With r²SCAN+rVV10, we obtain for Si substituting for Hf at the 180° domain wall on (100) in ferroelectric orthorhombic (Pca2_1) HfO2 (tetragonal distortion reversed and polar layers not offset, charge 0, defect at fractional (0, 0, 0) of the non-polar parent cell, one defect per 51 Å² of wall, wall migrating with O moving across the cation plane) (remark: not checked against measurements) a clean-wall barrier for an equal wall area of 0.097 eV. With r²SCAN on r²SCAN+rVV10 geometries, we obtain for Zr replacing Zn at the 180° (21-30) DW in wurtzite-phase ZnO (an IDB* broken by a kink at every 2.5 cells, which steps forward by shifting these kinks along, carrying one defect of charge +2 on every 89 Å² of wall) (remark: not checked against measurements) a clean-wall barrier for an equal wall area of 0.486 eV.